{"formula": "Hf (hafnium)", "sg": "P63/mmc, hexagonal", "case": "substitutional rhodium impurity (RhHf)", "xc": "optB86b-vdW on r2SCAN geometries", "remark": "not checked against measurements", "solution energy (against bulk Rh) [eV]": -0.52}